formula, space group, case, functional, remark, result
NbCoAs, Pnma, dilute Al solute, DFT-r2SCAN, it replaces As, ΔH_soln (at solute saturation) 0.60 eV; solute relaxation volume 0.3 Å³ per solute atom
Ti6SiN4, Cmcm, -, DFT-r2SCAN, -, calculated bandgap 0.00 eV
triclinic LaMo6Se4S4, #1, "(010) slab, top layer half a layer of La, then S and, on the other side, top layer half a layer of La, then Se", DFT-r2SCAN, -, mean E_surf 0.66 J m⁻²; mean tensile surface stress averaged over in-plane directions -1.2 N/m
Hf4NiP, P4/mcc, "(100) surface, ending in half a plane of P over Hf", DFT-r2SCAN, -, half the trace of the surface stress tensor (tensile positive) -0.3 N/m
rutile SnO2, -, aluminum-niobium pair (Al_Sn–Nb_Sn), DFT-HSE06, -, complex binding energy (isolated defects minus complex) for Fermi level at the valence band maximum -0.13 eV; complex binding energy (isolated defects minus complex) for Fermi level in the middle of the gap 0.52 eV; complex binding energy (isolated defects minus complex) for Fermi level at the conduction band minimum 0.52 eV; complex binding energy (isolated defects minus complex) for neutral pair from neutral constituents 2.61 eV
CaAl2O4, P21/m, "Mg on Al's site, site 2e at 0.35 0.25 0.87", r2SCAN with HSE06 band edges, further charges may be stable, number of singly occupied orbitals in the 0 charge state 1; number of singly occupied orbitals in the -1 charge state 0.00
cubic Ag3Sn2Ge3P6, #217, "(211) slab, top layer Ag, then Ge2P2, from the bulk band edges", DFT-r2SCAN, -, electron affinity χ 4.13 eV
Zr3C2S, P63/mmc, "(10-11) surface, ending in S (out of CS) over Zr (out of 3 Zr), Zr, C (out of CS), Zr, C, CS and 3 Zr", DFT-r2SCAN, -, WF 3.48 eV